{"formula": "F-covered NiAl(110) surface with Al/Ni termination (atomic F adlayer)", "case": "in-plane cell area 0.94 nm²", "xc": "rev-vdW-DF2", "remark": "not checked against measurements; the surface itself rearranges; lies above a mixture of thinner and denser layers in rev-vdW-DF2; may be far too high, as forms that rebuild the surface were set aside", "mean formation energy per adsorbate at 14.9 per nm², against F2(g) [eV]": -3.77}
{"formula": "adlayer of Cp on W(110)", "case": "in-plane cell area 1.14 nm²", "xc": "optB88-vdW//rev-vdW-DF2", "remark": "not checked against measurements; lies above a mixture of thinner and denser layers in rev-vdW-DF2", "adsorbate formation energy averaged over the layer, 2.6 nm⁻², with chemical potentials set by CH4(g) and H2(g) [eV]": 3.75}
{"formula": "Rh(111) slab with an OH adsorbate layer", "case": "in-plane cell area 1.01 nm²", "xc": "r2SCAN+rVV10//rev-vdW-DF2", "remark": "lies above a mixture of thinner and denser layers in rev-vdW-DF2; the slab's lower magnetic state isn't used", "adsorbate formation energy averaged over the layer, 6.0 nm⁻², with chemical potentials set by H2O(g) and H2(g) [eV]": -0.16, "adsorbate formation energy averaged over the layer, 9.9 nm⁻², with chemical potentials set by H2O(g) and H2(g) [eV]": -0.10, "adsorbate formation energy averaged over the layer, 14.9 nm⁻², with chemical potentials set by H2O(g) and H2(g) [eV]": 0.20}
{"formula": "CN adsorbed on Al/Sc-terminated Al3Sc(111)", "case": "in-plane cell area 1.16 nm²", "xc": "rev-vdW-DF2", "remark": "not checked against measurements; lies above a mixture of thinner and denser layers in rev-vdW-DF2", "average formation energy ΔE_form per adsorbed species at 3.4 adsorbates/nm², with gaseous CH4, NH3 and H2 as references [eV]": 2.11}
{"formula": "layer of Br adatoms on the Si-terminated HfSi(210) surface (b < c < a setting)", "case": "in-plane cell area 1.07 nm²", "xc": "r2SCAN+rVV10//rev-vdW-DF2", "remark": "not checked against measurements", "mean formation energy per adsorbate at 0.9 per nm², against Br2(g) [eV]": -2.43, "mean formation energy per adsorbate at 1.9 per nm², against Br2(g) [eV]": -2.41, "mean formation energy per adsorbate at 2.8 per nm², against Br2(g) [eV]": -2.37, "mean formation energy per adsorbate at 3.7 per nm², against Br2(g) [eV]": -2.35, "mean formation energy per adsorbate at 5.6 per nm², against Br2(g) [eV]": -2.21, "mean formation energy per adsorbate at 6.5 per nm², against Br2(g) [eV]": -2.14}
{"formula": "SiH adsorbed on Ni/Si-terminated NiSi(111)", "case": "in-plane cell area 1.16 nm²", "xc": "RPBE//rev-vdW-DF2", "remark": "not checked against measurements", "adsorbate formation energy averaged over the layer, 0.9 nm⁻², with chemical potentials set by SiH4(g) and H2(g) [eV]": -0.75, "adsorbate formation energy averaged over the layer, 2.6 nm⁻², with chemical potentials set by SiH4(g) and H2(g) [eV]": -0.74, "adsorbate formation energy averaged over the layer, 7.8 nm⁻², with chemical potentials set by SiH4(g) and H2(g) [eV]": -0.15, "adsorbate formation energy averaged over the layer, 10.4 nm⁻², with chemical potentials set by SiH4(g) and H2(g) [eV]": -0.04, "adsorbate formation energy averaged over the layer, 12.1 nm⁻², with chemical potentials set by SiH4(g) and H2(g) [eV]": 0.06}
{"formula": "an adlayer of atomic Al on Ru(10-15)", "case": "1.35 nm² cell", "xc": "rev-vdW-DF2", "remark": "not checked against measurements", "mean formation energy per adsorbate under Al-rich conditions (μ_Al of the bulk solid) at 0.7 nm⁻² [eV]": -1.88, "mean formation energy per adsorbate under Al-rich conditions (μ_Al of the bulk solid) at 3.0 nm⁻² [eV]": -1.86, "mean formation energy per adsorbate under Al-rich conditions (μ_Al of the bulk solid) at 5.9 nm⁻² [eV]": -1.84, "mean formation energy per adsorbate under Al-rich conditions (μ_Al of the bulk solid) at 11.8 nm⁻² [eV]": -1.56, "mean formation energy per adsorbate under Al-rich conditions (μ_Al of the bulk solid) at 14.8 nm⁻² [eV]": -1.28, "mean formation energy per adsorbate under Al-rich conditions (μ_Al of the bulk solid) at 17.7 nm⁻² [eV]": -1.06}
{"formula": "atomic Nb adlayer on Si-terminated NbSi2(10-12)", "case": "in-plane cell area 1.53 nm²", "xc": "rev-vdW-DF2", "remark": "not checked against measurements; the surface itself rearranges; may be far too high, as forms that rebuild the surface were set aside", "mean formation energy per adsorbate under Nb-rich conditions (μ_Nb of the bulk solid) at 6.5 nm⁻² [eV]": 0.17, "mean formation energy per adsorbate under Nb-rich conditions (μ_Nb of the bulk solid) at 7.8 nm⁻² [eV]": 0.18}
{"formula": "adlayer of CoCp on Co/Si-terminated CoSi2(110)", "case": "in-plane cell area 1.21 nm²", "xc": "optB88-vdW//rev-vdW-DF2", "remark": "not checked against measurements; the program warned about an electronic state", "average formation energy per adsorbate with respect to solid Co, CH4 gas and H2 gas, 4.9 adsorbates/nm² [eV]": 5.65}
{"formula": "Mo(321) slab with a CH2CHCH2 adsorbate layer", "case": "in-plane cell area 1.11 nm²", "xc": "RPBE//rev-vdW-DF2", "remark": "a forced packing, past saturation", "adsorbate formation energy averaged over the layer, 8.1 nm⁻², with chemical potentials set by CH4(g) and H2(g) [eV]": 4.25}
{"formula": "atomic oxygen on the Si-terminated (011) face of IrSi (axes b < a < c)", "case": "in-plane cell area 1.57 nm²", "xc": "r2SCAN+rVV10//rev-vdW-DF2", "remark": "not checked against measurements; the surface itself rearranges; may be far too high, as forms that rebuild the surface were set aside", "mean formation energy per adsorbate at 14.0 per nm², against O2(g) [eV]": -2.48, "mean formation energy per adsorbate at 14.6 per nm², against O2(g) [eV]": -2.39}
{"formula": "an adlayer of NH2 on Ru/Si-terminated CsCl-type RuSi(110)", "case": "0.97 nm² cell", "xc": "r2SCAN+rVV10//rev-vdW-DF2", "remark": "not checked against measurements; the surface itself rearranges", "adsorbate formation energy averaged over the layer, 16.5 nm⁻², with chemical potentials set by NH3(g) and H2(g) [eV]": 0.47}
{"formula": "adlayer of MoCp on Si-terminated tetragonal MoSi2(112)", "case": "in-plane cell area 1.65 nm²", "xc": "RPBE//rev-vdW-DF2", "remark": "not checked against measurements", "average formation energy per adsorbate with respect to solid Mo, CH4 gas and H2 gas, 0.6 adsorbates/nm² [eV]": 4.60, "average formation energy per adsorbate with respect to solid Mo, CH4 gas and H2 gas, 1.2 adsorbates/nm² [eV]": 4.54, "average formation energy per adsorbate with respect to solid Mo, CH4 gas and H2 gas, 1.8 adsorbates/nm² [eV]": 4.67, "average formation energy per adsorbate with respect to solid Mo, CH4 gas and H2 gas, 2.4 adsorbates/nm² [eV]": 4.72, "average formation energy per adsorbate with respect to solid Mo, CH4 gas and H2 gas, 3.0 adsorbates/nm² [eV]": 5.23, "average formation energy per adsorbate with respect to solid Mo, CH4 gas and H2 gas, 3.6 adsorbates/nm² [eV]": 5.59}
{"formula": "Ir(111) surface with an ethylcyclopentadienyl adlayer", "case": "in-plane cell area 1.03 nm²", "xc": "rev-vdW-DF2", "remark": "not checked against measurements", "adsorbate formation energy averaged over the layer, 1.0 nm⁻², with chemical potentials set by CH4(g) and H2(g) [eV]": 4.65, "adsorbate formation energy averaged over the layer, 1.9 nm⁻², with chemical potentials set by CH4(g) and H2(g) [eV]": 4.83, "adsorbate formation energy averaged over the layer, 2.9 nm⁻², with chemical potentials set by CH4(g) and H2(g) [eV]": 5.13}
{"formula": "Si-terminated C49-TiSi2(021) (unit cell with a < c < b) with an adsorbed layer of SiH3", "case": "in-plane cell area 1.36 nm²", "xc": "rev-vdW-DF2", "remark": "not checked against measurements", "adsorbate formation energy averaged over the layer, 0.7 nm⁻², with chemical potentials set by SiH4(g) and H2(g) [eV]": -0.96, "adsorbate formation energy averaged over the layer, 3.7 nm⁻², with chemical potentials set by SiH4(g) and H2(g) [eV]": -0.72, "adsorbate formation energy averaged over the layer, 5.2 nm⁻², with chemical potentials set by SiH4(g) and H2(g) [eV]": -0.64, "adsorbate formation energy averaged over the layer, 8.8 nm⁻², with chemical potentials set by SiH4(g) and H2(g) [eV]": -0.21, "adsorbate formation energy averaged over the layer, 9.6 nm⁻², with chemical potentials set by SiH4(g) and H2(g) [eV]": -0.09}
{"formula": "an adlayer of atomic Ni on Si-terminated NiSi2(111)", "case": "1.15 nm² cell", "xc": "optB88-vdW//rev-vdW-DF2", "remark": "not checked against measurements; lies above a mixture of thinner and denser layers in rev-vdW-DF2", "mean formation energy per adsorbate under Ni-rich conditions (μ_Ni of the bulk solid) at 5.2 nm⁻² [eV]": -0.17}
{"formula": "adlayer of atomic Si on Si-terminated tetragonal WSi2(112)", "case": "in-plane cell area 1.24 nm²", "xc": "rev-vdW-DF2", "remark": "not checked against measurements; at best metastable in rev-vdW-DF2", "adsorbate formation energy averaged over the layer, 19.3 nm⁻², with chemical potentials set by SiH4(g) and H2(g) [eV]": 0.12}
{"formula": "an adlayer of atomic Pt on Pt(111)", "case": "1.29 nm² cell", "xc": "r2SCAN+rVV10//rev-vdW-DF2", "remark": "not checked against measurements; lies above a mixture of thinner and denser layers in rev-vdW-DF2", "mean formation energy per adsorbate under Pt-rich conditions (μ_Pt of the bulk solid) at 2.3 nm⁻² [eV]": 0.81, "mean formation energy per adsorbate under Pt-rich conditions (μ_Pt of the bulk solid) at 4.7 nm⁻² [eV]": 0.62, "mean formation energy per adsorbate under Pt-rich conditions (μ_Pt of the bulk solid) at 7.0 nm⁻² [eV]": 0.46, "mean formation energy per adsorbate under Pt-rich conditions (μ_Pt of the bulk solid) at 9.3 nm⁻² [eV]": 0.33, "mean formation energy per adsorbate under Pt-rich conditions (μ_Pt of the bulk solid) at 11.7 nm⁻² [eV]": 0.21}
{"formula": "CH adsorbed on Si/Ti-terminated Ti5Si3(0001)", "case": "in-plane cell area 1.44 nm²", "xc": "optB88-vdW//rev-vdW-DF2", "remark": "not checked against measurements; the program warned about an electronic state", "adsorbate formation energy averaged over the layer, 0.7 nm⁻², with chemical potentials set by CH4(g) and H2(g) [eV]": 0.31}
{"formula": "an adlayer of CHC on Si-terminated Mo5Si3(110)", "case": "1.01 nm² cell", "xc": "r2SCAN+rVV10//rev-vdW-DF2", "remark": "not checked against measurements; the surface itself rearranges; at best metastable in rev-vdW-DF2; a forced packing, past saturation", "adsorbate formation energy averaged over the layer, 12.9 nm⁻², with chemical potentials set by CH4(g) and H2(g) [eV]": 4.49}
{"formula": "an adlayer of SiH3 on Si-terminated Mo3Si(110)", "case": "1.35 nm² cell", "xc": "optB88-vdW//rev-vdW-DF2", "remark": "not checked against measurements", "adsorbate formation energy averaged over the layer, 0.7 nm⁻², with chemical potentials set by SiH4(g) and H2(g) [eV]": -0.98, "adsorbate formation energy averaged over the layer, 3.0 nm⁻², with chemical potentials set by SiH4(g) and H2(g) [eV]": -1.00, "adsorbate formation energy averaged over the layer, 3.7 nm⁻², with chemical potentials set by SiH4(g) and H2(g) [eV]": -0.87, "adsorbate formation energy averaged over the layer, 4.4 nm⁻², with chemical potentials set by SiH4(g) and H2(g) [eV]": -0.80, "adsorbate formation energy averaged over the layer, 5.9 nm⁻², with chemical potentials set by SiH4(g) and H2(g) [eV]": -0.69}
{"formula": "CHC-covered N-terminated ε-TaN(10-11) surface", "case": "in-plane cell area 1.12 nm²", "xc": "optB88-vdW//rev-vdW-DF2", "remark": "not checked against measurements", "adsorbate formation energy averaged over the layer, 0.9 nm⁻², with chemical potentials set by CH4(g) and H2(g) [eV]": 1.85, "adsorbate formation energy averaged over the layer, 2.7 nm⁻², with chemical potentials set by CH4(g) and H2(g) [eV]": 1.93, "adsorbate formation energy averaged over the layer, 3.6 nm⁻², with chemical potentials set by CH4(g) and H2(g) [eV]": 1.92, "adsorbate formation energy averaged over the layer, 4.5 nm⁻², with chemical potentials set by CH4(g) and H2(g) [eV]": 2.35, "adsorbate formation energy averaged over the layer, 5.4 nm⁻², with chemical potentials set by CH4(g) and H2(g) [eV]": 2.63, "adsorbate formation energy averaged over the layer, 6.3 nm⁻², with chemical potentials set by CH4(g) and H2(g) [eV]": 2.88}
{"formula": "an adlayer of CN on Si-terminated TaSi2(10-12)", "case": "1.53 nm² cell", "xc": "r2SCAN+rVV10//rev-vdW-DF2", "remark": "not checked against measurements; the surface itself rearranges; lies above a mixture of thinner and denser layers in rev-vdW-DF2", "average formation energy ΔE_form per adsorbed species at 7.9 adsorbates/nm², with gaseous CH4, NH3 and H2 as references [eV]": 2.70}
{"formula": "adlayer of CH3C on the Al termination of Al3Ta(110)", "case": "in-plane cell area 1.4 nm²", "xc": "RPBE//rev-vdW-DF2", "remark": "not checked against measurements", "adsorbate formation energy averaged over the layer, 0.7 nm⁻², with chemical potentials set by CH4(g) and H2(g) [eV]": 2.71, "adsorbate formation energy averaged over the layer, 2.9 nm⁻², with chemical potentials set by CH4(g) and H2(g) [eV]": 2.73, "adsorbate formation energy averaged over the layer, 4.3 nm⁻², with chemical potentials set by CH4(g) and H2(g) [eV]": 2.75, "adsorbate formation energy averaged over the layer, 5.7 nm⁻², with chemical potentials set by CH4(g) and H2(g) [eV]": 3.01}
{"formula": "adlayer of tmm on Al/Ru-terminated RuAl(110)", "case": "1.01 nm² cell, tmm: trimethylenemethane", "xc": "rev-vdW-DF2", "remark": "not checked against measurements", "adsorbate formation energy averaged over the layer, 1.0 nm⁻², with chemical potentials set by CH4(g) and H2(g) [eV]": 2.73, "adsorbate formation energy averaged over the layer, 2.0 nm⁻², with chemical potentials set by CH4(g) and H2(g) [eV]": 2.80, "adsorbate formation energy averaged over the layer, 3.0 nm⁻², with chemical potentials set by CH4(g) and H2(g) [eV]": 2.95, "adsorbate formation energy averaged over the layer, 3.9 nm⁻², with chemical potentials set by CH4(g) and H2(g) [eV]": 3.32}
{"formula": "OH* on Al-terminated γ-TiAl(110)", "case": "in-plane cell area 1.37 nm²", "xc": "rev-vdW-DF2", "remark": "not checked against measurements; the surface itself rearranges; lies above a mixture of thinner and denser layers in rev-vdW-DF2", "adsorbate formation energy averaged over the layer, 4.4 nm⁻², with chemical potentials set by H2O(g) and H2(g) [eV]": -1.43, "adsorbate formation energy averaged over the layer, 6.6 nm⁻², with chemical potentials set by H2O(g) and H2(g) [eV]": -1.44}
{"formula": "adlayer of Cp on Al-terminated Al3Ti(110)", "case": "in-plane cell area 1.4 nm²", "xc": "r2SCAN+rVV10//rev-vdW-DF2", "remark": "not checked against measurements; the surface itself rearranges; a forced packing, past saturation", "adsorbate formation energy averaged over the layer, 6.4 nm⁻², with chemical potentials set by CH4(g) and H2(g) [eV]": 7.42}
{"formula": "Rh-adsorbed RhSi(011) (MnP-type, Si-terminated, axes b < a < c)", "case": "in-plane cell area 1.58 nm²", "xc": "rev-vdW-DF2", "remark": "not checked against measurements; the surface itself rearranges", "mean formation energy per adsorbate under Rh-rich conditions (μ_Rh of the bulk solid) at 12.6 nm⁻² [eV]": 0.32, "mean formation energy per adsorbate under Rh-rich conditions (μ_Rh of the bulk solid) at 17.7 nm⁻² [eV]": 0.31, "mean formation energy per adsorbate under Rh-rich conditions (μ_Rh of the bulk solid) at 20.2 nm⁻² [eV]": 0.32}
{"formula": "an adlayer of MeCp on Si-terminated ZrSi2(021) (axes c < a < b)", "case": "1.53 nm² cell", "xc": "r2SCAN+rVV10//rev-vdW-DF2", "remark": "not checked against measurements", "adsorbate formation energy averaged over the layer, 0.7 nm⁻², with chemical potentials set by CH4(g) and H2(g) [eV]": 6.13, "adsorbate formation energy averaged over the layer, 1.3 nm⁻², with chemical potentials set by CH4(g) and H2(g) [eV]": 6.15, "adsorbate formation energy averaged over the layer, 2.0 nm⁻², with chemical potentials set by CH4(g) and H2(g) [eV]": 6.32, "adsorbate formation energy averaged over the layer, 2.6 nm⁻², with chemical potentials set by CH4(g) and H2(g) [eV]": 6.46, "adsorbate formation energy averaged over the layer, 3.3 nm⁻², with chemical potentials set by CH4(g) and H2(g) [eV]": 6.55, "adsorbate formation energy averaged over the layer, 3.9 nm⁻², with chemical potentials set by CH4(g) and H2(g) [eV]": 6.76}
{"formula": "layer of adsorbed NH2 on the Si-terminated PtSi(011) slab (axes labelled so that b < a < c)", "case": "in-plane cell area 1.58 nm²", "xc": "r2SCAN+rVV10//rev-vdW-DF2", "remark": "not checked against measurements; lies above a mixture of thinner and denser layers in rev-vdW-DF2", "adsorbate formation energy averaged over the layer, 5.7 nm⁻², with chemical potentials set by NH3(g) and H2(g) [eV]": -1.19, "adsorbate formation energy averaged over the layer, 6.3 nm⁻², with chemical potentials set by NH3(g) and H2(g) [eV]": -1.07}
{"formula": "F-covered HfN(100) surface with Hf/N termination (atomic F adlayer)", "case": "in-plane cell area 1.03 nm²", "xc": "r2SCAN+rVV10//rev-vdW-DF2", "remark": "not checked against measurements; the surface itself rearranges; the program warned about an electronic state", "mean formation energy per adsorbate at 13.6 per nm², against F2(g) [eV]": -4.97, "mean formation energy per adsorbate at 15.6 per nm², against F2(g) [eV]": -4.89}
{"formula": "an adlayer of C2H5 on Ni(111)", "case": "0.85 nm² cell", "xc": "r2SCAN+rVV10//rev-vdW-DF2", "remark": "not checked against measurements", "adsorbate formation energy averaged over the layer, 8.3 nm⁻², with chemical potentials set by CH4(g) and H2(g) [eV]": 1.55}